Simulation summary

According to HSE06, a tantalum–silicon defect pair (Ta<sub>Zr</sub>–Si<sub>Zr</sub>) in monoclinic ZrO<sub>2</sub> (ground-state configuration in each charge state) (remark: not checked against measurements) has a relaxation volume ΔV<sub>rel</sub> of the +1 charge state, Fermi energy at the valence band edge of -5.4 Å3, a relaxation volume ΔV<sub>rel</sub> of the +1 charge state, Fermi energy at the conduction band edge of -5.9 Å3, a dΔE_f/dε for (001) in-plane biaxial strain (positive in tension), q = +1, ε<sub>F</sub> = 0 at the VBM of 161 meV/% and a dE_f/dε (uniaxial stress ∥ [100], tensile ε > 0, q = +1, E<sub>F</sub> = E<sub>VBM</sub>) of 27 meV/%.
According to HISS, cobalt on the titanium site (Co<sub>Ti</sub>) in anatase TiO<sub>2</sub> [I4<sub>1</sub>/amd, No. 141] (total spin moment of 4 μB in the -1 charge state and 3 μB in the -2 charge state) (remark: the host also self-traps holes; such values missed their lab check) has a photon energy of vertical emission on hole capture at charge -2, if radiative of 1.65 eV and a vertical absorption energy for exciting a valence band electron to the defect at charge -1 of 3.64 eV.
At the TASK on r2SCAN geometries level, CdTe (F-43m) at a substitutional I doping level of 9.0×10²⁰ cm⁻³ (Te-site dopant fraction x = 6.25%) (periodic doping, neutral charge state, lattice vectors held at pristine r2SCAN+rVV10 values, SOC off) (remark: not checked against measurements) shows a VBM shift upon doping, with host-core alignment of -0.100 eV, a valence-band-edge spectral weight after doping of 95 %, a percentage contribution of iodine to the valence band maximum (VBM) of 1.4 %, an E<sub>C</sub>(doped) − E<sub>C</sub>(undoped) with the host cores aligned of -0.113 eV, a conduction-band-edge spectral weight after doping of 99 % and a percentage contribution of iodine to the conduction band minimum (CBM) of 1.6 %.
According to G0W0@ωB97X-D3(BJ)//ωB97X-D3(BJ), gaseous MeN=CH2 (name: N-methylmethanimine) has an E<sub>B</sub> of occupied level 7 (numbered from the HOMO, degenerate levels grouped) of 19.7 eV.
At the r2SCAN+rVV10 level, a free-standing (100) film of 6 cation layers cut from rutile (P42/mnm) GeO2 (2×2 cell, with 3 H2O taken up on each face per 51 Å² cell) (remark: not checked against measurements) shows an average bond length d<sub>avg</sub> of surface O coordinated to 2 metal atoms of 1.85 angstrom, an average Bader charge of surface O_2c of -1.26 e, an average bond length d<sub>avg</sub> of surface O coordinated to 3 metal atoms of 1.91 angstrom, an average Bader charge of surface O_3c of -1.29 e, a mean cation–H<sub>2</sub>O bond distance for 1-fold coordinated H<sub>2</sub>O at the surface of 2.06 angstrom and an average Bader charge per surface H<sub>2</sub>O with 1 cation neighbor of 0.06 e.
According to B3LYP-D4/C-PCM, aqueous Nb–N bond cleavage by H2O2 (O–O bond intact) in the NbO(OH)2-NHNbO(OH)2 cluster model of an oxidized niobium nitride surface (3 further explicit waters, etchant at 1 mol/L, a path on which the metal first binds the new group) (remark: this method missed its lab check; the metal has fewer neighbors than in many solids, so may react far more easily than its film; the metal may hold too few waters; ωB97M-V's barriers on metals are below measured ones; forms with a further bridge, which can be much lower, were left out) has a rise in G at 25 °C evaluated between the same two points as the ωB97M-V barrier of 11.2 kJ mol⁻¹.
According to HSE06, molecular O<sub>2</sub> trapped interstitially in an amorphous In/Ga/Zn oxide, In:Ga:Zn = 4:2:3 (at a site beside a void where it rests at charge 0 as a triplet O2 molecule, with O bonded to Zn at 2.32 Å, Zn at 2.37 Å, and O bonded to Zn at 2.23 Å) (remark: a learned potential made the glass; not checked against measurements, and a related check on crystals missed; one site in one model; includes a lasting rearrangement of the glass) has an E<sub>CBM</sub> - E(-1/-2) of 0.25 eV.
At the r2SCAN on HSE06 geometries level, a boron-on-nitrogen antisite defect (B<sub>N</sub>) in c-BN (charge 0, spin 1, about Cs symmetry, nucleus: B with 3 N at 1.53 to 1.55 Å and 1 B at 1.73 Å, 1.73 Å from the atom with the most spin, mean of 2 alike) (remark: the ground state is unsure) shows a boron-11 quadrupole coupling constant (QCC) of 0.31 MHz and a net unpaired spin inside the atomic Voronoi polyhedron of 0.258 electrons.